DFT results

crystal & system & method & remark & 0 K thermochemical threshold energy [eV] \\
\hline
gas-phase dissociative electron attachment e⁻ + SiMe(OH) → SiMe⁻ + OH & - & r2SCAN-D4//ωB97X-D3(BJ) & not checked against measurements & 4.08 \\
the gas-phase ion-pair formation e⁻ + guan → (CH3)2CHNC(N(CH3)2)NC(CH3)2⁺ + H⁻ + e⁻ & parent molecule: the neutral radical of the N,N'-diisopropyl-2-dimethylamidoguanidinato ligand & r2SCAN-D4//ωB97X-D3(BJ) & not checked against measurements & 7.45 \\
ion-pair production in the gas phase (e + C$_{2}$F$_{3}$ → C$_{2}$F$_{2}$⁺ + F⁻ + e) & parent molecule: trifluorovinyl radical & PBE0-D3(BJ)//ωB97X-D3(BJ) & not checked against measurements & 10.92 \\
ion-pair production in the gas phase (e + GeF$_{2}$Cl$_{2}$ → GeF$_{2}$Cl⁺ + Cl⁻ + e) & - & ωB97M-V//ωB97X-D3(BJ) & not checked against measurements & 9.73 \\
the gas-phase dissociative ionization e⁻ + nHexNH2 → CH3CH2CH2CH2CH2CH2NH⁺ (rearranged) + H + 2 e⁻ & parent molecule: hexylamine & ωB97M-V//ωB97X-D3(BJ) & - & 9.28 \\
gas-phase dissociative electron attachment e⁻ + SiH3(hfac) → SiH3⁻ + hfac & hfac: hexafluoroacetylacetonato & B2GP-PLYP-D3(BJ)//ωB97X-D3(BJ) & not checked against measurements & 3.04 \\
gas-phase dissociative electron attachment e⁻ + ZnCl(OPh) → ZnCl + OPh⁻ & - & B2GP-PLYP-D3(BJ)//ωB97X-D3(BJ) & not checked against measurements & 0.69 \\
dissociative ionization of gaseous SnH(OH)$_{2}$ by electron impact to give SnH(OH) + OH⁺ + 2 e⁻ & - & r2SCAN-D4//ωB97X-D3(BJ) & not checked against measurements & 15.48 \\
e + Ir(C$_{2}$H$_{4}$)(CO) → CO + Ir(C$_{2}$H$_{4}$)+ + 2e (dissociative ionization, gas phase) & - & B2GP-PLYP-D3(BJ)//ωB97X-D3(BJ) & not checked against measurements & 10.12 \\
gas-phase electron-impact dissociative ionization ReOF$_{5}$ + e⁻ → O⁺ + ReF$_{5}$ + 2e⁻ & - & PBE0-D3(BJ)//ωB97X-D3(BJ) & not checked against measurements & 18.65 \\
gas-phase ion-pair formation e⁻ + SiEtF → SiF⁻ + C2H5⁺ + e⁻ & - & B2GP-PLYP-D3(BJ)//ωB97X-D3(BJ) & not checked against measurements & 10.26 \\
gas-phase dissociative ionization e⁻ + BMe3(NMe3) → BMe2(NMe3)⁺ + CH3 + 2 e⁻ & - & r2SCAN-D4//ωB97X-D3(BJ) & not checked against measurements & 8.00 \\
the gas-phase ion-pair formation e⁻ + Si(CH2SiMe3)Cl3 → Si(CH2SiMe3)Cl2⁺ + Cl⁻ + e⁻ & - & r2SCAN-D4//ωB97X-D3(BJ) & not checked against measurements & 7.84 \\
gas-phase dissociative electron attachment e⁻ + HfCpF → HfF⁻ + Cp & - & r2SCAN-D4//ωB97X-D3(BJ) & not checked against measurements & 4.09 \\
dissociative electron attachment to gas-phase HfCl$_{3}$(NC$_{4}$H$_{8}$) producing HfCl$_{3}$⁻ and NC$_{4}$H$_{8}$ & ligand: pyrrolidino & r2SCAN-D4//ωB97X-D3(BJ) & not checked against measurements & 2.88 \\
dissociative electron attachment to gas-phase RuO$_{2}$H$_{2}$ yielding Ru(O)H$_{2}$⁻ + O & - & PBE0-D3(BJ)//ωB97X-D3(BJ) & not checked against measurements & 3.55 \\
gas-phase electron-impact ion-pair formation S$_{2}$Cl$_{2}$ + e⁻ → SCl⁺ + SCl⁻ + e⁻ & parent molecule: disulfur dichloride & PBE0-D3(BJ)//ωB97X-D3(BJ) & not checked against measurements & 9.85 \\
PO⁺ + O + 2e⁻ channel in electron ionization of gaseous PO$_{2}$ & - & r2SCAN-D4//ωB97X-D3(BJ) & not checked against measurements & 14.05 \\
gas-phase ion-pair formation e⁻ + Mo(NMe2) → Mo⁺ + NMe2⁻ + e⁻ & - & PBE0-D3(BJ)//ωB97X-D3(BJ) & not checked against measurements & 8.91 \\
gas-phase dissociative electron attachment e⁻ + GaMe(OAc) → Ga(OAc) + CH3⁻ & - & ωB97M-V//ωB97X-D3(BJ) & not checked against measurements & 0.96 \\
gas-phase dissociative ionization e⁻ + GeH(OMe)2 → Ge(OMe)2 + H⁺ + 2 e⁻ & - & PBE0-D3(BJ)//ωB97X-D3(BJ) & not checked against measurements & 14.74 \\
the gas-phase ion-pair formation e⁻ + GeH2(SiH3) → GeH(SiH3)⁺ (rearranged) + H⁻ + e⁻ & - & r2SCAN-D4//ωB97X-D3(BJ) & not checked against measurements & 10.01 \\
ion-pair production in the gas phase (e + SnH$_{2}$(NH$_{2}$) → SnH(NH$_{2}$)⁺ + H⁻ + e) & - & ωB97M-V//ωB97X-D3(BJ) & not checked against measurements & 9.21 \\
ZrCl$_{2}$⁺ + F + 2e⁻ channel in electron ionization of gaseous ZrFCl$_{2}$ & - & r2SCAN-D4//ωB97X-D3(BJ) & not checked against measurements & 14.03 \\
gas-phase ion-pair formation e⁻ + Sn(NEtMe) → Sn⁻ + NEtMe⁺ (rearranged) + e⁻ & - & B2GP-PLYP-D3(BJ)//ωB97X-D3(BJ) & not checked against measurements & 6.63 \\
gas-phase dissociative electron attachment e⁻ + NbF4(NHMe) → NbF3(NHMe)⁻ + F & - & PBE0-D3(BJ)//ωB97X-D3(BJ) & not checked against measurements & 4.51 \\
the gas-phase dissociative electron attachment e⁻ + TiF2(OH)2 → TiF(OH)2 + F⁻ & - & ωB97M-V//ωB97X-D3(BJ) & not checked against measurements & 2.27 \\
the gas-phase dissociative ionization e⁻ + SnMe3(NHMe) → SnMe3⁺ + NHMe + 2 e⁻ & - & B2GP-PLYP-D3(BJ)//ωB97X-D3(BJ) & not checked against measurements & 9.26 \\
TiCl$_{2}$(O$_{2}$CH)⁺ + Cl + 2e⁻ channel in electron ionization of gaseous TiCl$_{3}$(O$_{2}$CH) & - & B2GP-PLYP-D3(BJ)//ωB97X-D3(BJ) & not checked against measurements & 11.54 \\
gas-phase DEA channel (InF$_{3}$)2 + e⁻ → InF$_{3}$⁻ + InF$_{3}$ & - & ωB97M-V//ωB97X-D3(BJ) & not checked against measurements & -0.39 \\
gas-phase dissociative ionization e⁻ + BMe2(NHMe) → BMe(NHMe)⁺ + CH3 + 2 e⁻ & - & r2SCAN-D4//ωB97X-D3(BJ) & not checked against measurements & 10.04 \\
the gas-phase dissociative electron attachment e⁻ + TaF2(OH) → TaF(OH)⁻ + F & - & ωB97M-V//ωB97X-D3(BJ) & not checked against measurements; a ground state's spin is unsure & 5.63 \\